Calculated properties

Calculations on CaTiBr6 (C2) with rev-vdW-DF2 yield an energy above competing phases of 28 meV/atom.
Calculations on the (0001) surface of BaTh3Cu2Ge4 (R-3m) with DFT (r2SCAN) yield a surface energy of 0.9 J/m2.
With HSE (33% exact exchange) defect energies in mass action, we obtain for Tl-doped SnS (10^20.03 cm⁻³) grown at 700 °C with an anion share of 1 a log10 of the holes per cm³ of 20.07 and a log10 of the compensating charge per cm³ of 17.38.
Calculations on CsBi2F7 (Immm) with DFT (r2SCAN) yield a net magnetic moment of 0.0 μB/atom.
With VASP (PBE), we obtain for a 20 µm thick 3C-SiC layer doped at 7 × 10¹⁵ cm⁻³ a breakdown voltage of 490 V, a peak field at breakdown of 1.09 MV/cm and a field at which electrons ionise 10⁴ times per cm of 1.08 MV/cm.
Calculations on CsTi2Se4 (R-3m) with DFT (PBE) yield a volume of 29 Å³/atom.
Calculations on zirconium(I) iodide (R-3m) with optB86b-vdW yield an exfoliation energy of 21.2 meV/Å².
With r2SCAN+rVV10, we obtain for a delafossite copper(I) gallium oxide(01-12) slab a semilocal ionisation energy of 5.11 eV and a semilocal electron affinity of 3.74 eV.
Calculations on CoCuGa (P2/m) with DFT (r2SCAN) yield a largest atomic moment of 1.07 μB, a magnetisation of 0.00 T and a size of the spin polarisation at Fermi level of 0.0 %.
With evGW0 from r2SCAN, we obtain for Li2BeCl4 (Fd-3m) a least direct gap by evGW0 of 9.31 eV.
Calculations on KNaGdNbO5 (P4/nmm) with DFT (r2SCAN) yield a net magnetic moment of 0.8 μB/atom.
With DFT (r2SCAN), we obtain for MoIrPd (P-3m1) a net magnetic moment of 0.0 μB/atom.
Calculations on CaPbGe2Cl14 (P-31c) with vdW-DF-cx yield a volume of 33 Å³/atom.
With a learned potential, on a structure that the potential relaxed and DFT didn't, we obtain for Pr3Ni2RuAl3 (P-62m) a volume by a learned potential, on a structure that it relaxed and DFT didn't of 19.48 Å³ per atom, a formation energy by a learned potential, on a structure that it relaxed and DFT didn't of -0.499 eV per atom and an energy above rivals by a learned potential, on a structure that it relaxed and DFT didn't of 34 meV per atom.
Calculations on Ba2SnP2 (Pnma) with hybrid DFT (HSE06) yield a theoretical least direct gap of 1.17 eV.
With r2SCAN+rVV10, we obtain for Hf2Bi (I4/mmm) a formation energy of -0.2 eV/atom.